Simulation summary

Na₂Ga₂O₂SSe (Pm, no. 6), neutral S antisite on the Se site, 32-atom supercell, referenced to the pure elements by HSE => formation energy -0.29 eV
V2W5Mo5 (C2/m), neutral V vacancy, 36-atom cell, from the pure elements by PET-MAD-S 1.6 (machine-learned potential) => formation energy 3.95 eV
Si₅Ge₃Sn₂ (Imm2, no. 44), neutral Ge vacancy (site 3 of 3), 30-atom supercell, referenced to the pure elements by GGA-PBEsol => formation energy 3.04 eV
La₂Rh₃GaSi₄ (P4̄m2, no. 115), neutral Si vacancy (site 1 of 3), 30-atom supercell, referenced to the pure elements by HSE (remark: doubtful: it includes the strain energy of another functional's geometry) => formation energy 2.14 eV
Ca2Ga5Al3 (P-4m2), neutral Ga-on-Al antisite (5-fold site), 30-atom cell, from the pure elements by r²SCAN => formation energy -0.34 eV
IrIn₅ (I4/mcm, no. 140), neutral Ir vacancy, 24-atom supercell, Ir-rich conditions by MACE-MPA-0 (machine-learned potential) => formation energy 1.05 eV
HgZnS₂ (Pm, no. 6), neutral Zn antisite on the Hg site (site 3 of 3), 24-atom supercell, referenced to the pure elements by PET-OMAD-S (machine-learned potential) => formation energy -1.32 eV
CdZn5S2Se4 (P3m1), neutral S vacancy (next to 3 Cd and 1 Zn), 36-atom cell, from the pure elements by MACE-MPA-0 (machine-learned potential) => formation energy 2.49 eV
La₂Y₃LuO₉ (P3m1, no. 156), neutral Y vacancy (site 3 of 3), 45-atom supercell, referenced to the pure elements by SevenNet-l3i5+D3(BJ) (machine-learned potential) => formation energy 12.38 eV
Ru3Co (P-6m2), neutral C interstitial, 36-atom cell, Co-rich by r²SCAN => formation energy 0.84 eV
YRuP (P-62m), neutral H interstitial, 27-atom cell, from the pure elements by GGA-PBEsol => formation energy 0.05 eV
Sr4Cu3Ga (Pmm2), neutral Sr vacancy (next to 6 Cu, 1 Ga and 6 Sr), 32-atom cell, from the pure elements by r²SCAN => formation energy 1.60 eV
WPt₆Ni (P4/mmm, no. 123), neutral W vacancy, 32-atom supercell, referenced to the pure elements by r2SCAN+rVV10 => formation energy 1.34 eV
Ag₉Zn₂Al (P4/mmm, no. 123), neutral Ag antisite on the Zn site, 24-atom supercell, referenced to the pure elements by r2SCAN+D3(BJ)-ATM+SOC => formation energy 0.04 eV
ScAg2Zn (P4mm), neutral Ag-on-Sc antisite, 32-atom cell, from the pure elements by r²SCAN => formation energy 0.76 eV
Ta2CoAl3 (R-3m), neutral Al-on-Ta antisite, 24-atom cell, from the pure elements by PET-OMat-S (machine-learned potential) => formation energy 0.98 eV
Ca2Ir3Si (R-3m), neutral H interstitial, 24-atom cell, from the pure elements by GGA-PBEsol => formation energy -0.21 eV
Sc5Se4 (I4/m), neutral Se vacancy, 27-atom cell, Sc-rich by LDA (remark: doubtful: it includes the strain energy of another functional's geometry) => formation energy 1.62 eV
In₂TiO₅ (Cmcm, no. 63), neutral O vacancy (4-fold site), 32-atom supercell, referenced to the pure elements by r2SCAN+D3(BJ)-ATM => formation energy 4.22 eV
In₅GaP₂Sb₄ (Cm, no. 8), neutral In vacancy (site 1 of 5), 24-atom supercell, referenced to the pure elements by r²SCAN => formation energy 2.81 eV
Ca₅Mg (P6̄m2, no. 187), neutral Ca vacancy (site 2 of 3), 24-atom supercell, Mg-rich conditions by GGA-PBEsol => formation energy 0.77 eV
rock-salt InN (Fm3̄m, no. 225), neutral interstitial F, 32-atom supercell, referenced to the pure elements by N12 (remark: doubtful: it includes the strain energy of another functional's geometry) => formation energy 0.95 eV
TiTa4NbC6 (P3m1), neutral Ta-on-Nb antisite, 48-atom cell, from the pure elements by r2SCAN+rVV10 => formation energy -0.15 eV
MgAg3 (C2/m), neutral Ag vacancy (site 1 of 3), 32-atom cell, Ag-rich by r2SCAN+SOC (remark: doubtful: it includes the strain energy of another functional's geometry) => formation energy 0.87 eV